[r2SCAN meta-GGA] ScIr2Si2 (I4/mmm): D_calc = 10.33 g/cc, cohesive energy Ec = 6.58 eV/atom, electronic density of states at the Fermi level N(EF) = 0.378 per eV per atom
[r2SCAN meta-GGA] Sr3LaCrTc3O12 (P1): D_calc = 6.38 g/cc, decomposition energy ΔEd (compound minus competing phases) = 9 meV per atom, cohesive energy Ec = 5.89 eV/atom
[r2SCAN meta-GGA] LiCrSe2 (Fd-3m): D_calc = 4.89 g/cc, decomposition energy ΔEd (compound minus competing phases) = 22 meV per atom, cohesive energy Ec = 3.63 eV/atom
[r2SCAN meta-GGA] CaOsSi (P4/nmm): D_calc = 7.07 g/cc, decomposition energy ΔEd (compound minus competing phases) = -31 meV per atom, cohesive energy Ec = 5.50 eV/atom, electronic density of states at the Fermi level N(EF) = 0.37 per eV per atom
[r2SCAN meta-GGA] SiO2 (I4132): D_calc = 1.27 g/cc, decomposition energy ΔEd (compound minus competing phases) = 192 meV per atom, cohesive energy Ec = 6.28 eV/atom [experiment: SiO2 (amorphous, fused quartz): density = 2200 kg/m³ (298 K); SiO2 (phase not stated): cohesive energy = 445.8 kcal/mol (atomization enthalpy of polymeric solid)]
[r2SCAN meta-GGA] Be2Sb2O7 (P-1): D_calc = 5.50 g/cc, cohesive energy Ec = 4.97 eV/atom
[r2SCAN meta-GGA] CoNi8In7 (Cm): D_calc = 8.69 g/cc, decomposition energy ΔEd (compound minus competing phases) = 56 meV per atom, cohesive energy Ec = 3.81 eV/atom, electronic density of states at the Fermi level N(EF) = 0.48 per eV per atom
[r2SCAN meta-GGA] Mg5Rh3Sb (Fmm2): D_calc = 5.80 g/cc, decomposition energy ΔEd (compound minus competing phases) = 46 meV per atom, cohesive energy Ec = 3.51 eV/atom, electronic density of states at the Fermi level N(EF) = 0.52 per eV per atom
[r2SCAN+rVV10] ErBi2O4Cl (P4/mmm): D_calc = 8.74 g/cc, decomposition energy ΔEd (compound minus competing phases) = -78 meV per atom
[r2SCAN+U] CuMg2NiO4 (P2/m): D_calc = 5.20 g/cc, decomposition energy ΔEd (compound minus competing phases) = 64 meV per atom
[r2SCAN+U] Ac2MnFeO6 (P-1): D_calc = 8.80 g/cc, decomposition energy ΔEd (compound minus competing phases) = 43 meV per atom
[r2SCAN meta-GGA] Ba2SrPuO6 (P21/c): D_calc = 6.80 g/cc, decomposition energy ΔEd (compound minus competing phases) = -36 meV per atom, cohesive energy Ec = 5.69 eV/atom
[r2SCAN+rVV10] Ni2Mn2O5(OH)3 (P1): D_calc = 5.13 g/cc, decomposition energy ΔEd (compound minus competing phases) = 24 meV per atom, cohesive energy Ec = 4.61 eV/atom, electronic density of states at the Fermi level N(EF) = 0.07 per eV per atom
[r2SCAN meta-GGA] Ca2CrO3 (Immm): D_calc = 3.92 g/cc, cohesive energy Ec = 5.48 eV/atom
[r2SCAN+U] CrUO6 (C2): D_calc = 4.47 g/cc, decomposition energy ΔEd (compound minus competing phases) = -26 meV per atom
[r2SCAN meta-GGA] Pt3Au2Ga6Al4 (I4/mmm): D_calc = 9.35 g/cc, decomposition energy ΔEd (compound minus competing phases) = 4 meV per atom, cohesive energy Ec = 4.30 eV/atom, electronic density of states at the Fermi level N(EF) = 0.34 per eV per atom